rhombohedral SrHgO2 in R-3m, #166 / r²SCAN / Hg NQCC (absolute value) 734 MHz / Hg NQR frequency ν_NQR (highest line) 367 MHz
SrHgCd in P-6m2 / r²SCAN / Hg NQCC (absolute value) 369 MHz / Hg NQR frequency ν_NQR (highest line) 184 MHz
tetragonal BaAu4Ge3 in P4/mmm, #123 / r²SCAN / Au NQCC (absolute value) 124 MHz / Au NQR frequency ν_NQR (highest line) 62.5 MHz
monoclinic SrLaPd in C2/m, #12 / r²SCAN / La NQCC (absolute value) 16.9 MHz / La NQR frequency ν_NQR (highest line) 3.42 MHz / V_zz(Pd) -5.92 ×10²¹ V/m² / (V_xx − V_yy)/V_zz at the Pd site 0.38 / Pd NQCC (absolute value) 94.5 MHz / Pd NQR frequency ν_NQR (highest line) 27.6 MHz
TiFeNiIr in Pmmm / r²SCAN / Ir NQCC (absolute value) 263 MHz / Ir NQR frequency ν_NQR (highest line) 132 MHz
tetragonal HfCuAu in P4/mmm, #123 / r²SCAN / Au NQCC (absolute value) 34.5 MHz / Au NQR frequency ν_NQR (highest line) 17.3 MHz
tetragonal HfMnPt2 in P4/mmm, #123 / r²SCAN / Mn NQCC (absolute value) 0.373 MHz / Mn NQR frequency ν_NQR (highest line) 0.112 MHz / V_zz(Pt) -9.15 ×10²¹ V/m² / (V_xx − V_yy)/V_zz at the Pt site 0.47
hexagonal La3Ir2CuIn3 in P-62m, #189 / r²SCAN / Ir NQCC (absolute value) 604 MHz / Ir NQR frequency ν_NQR (highest line) 302 MHz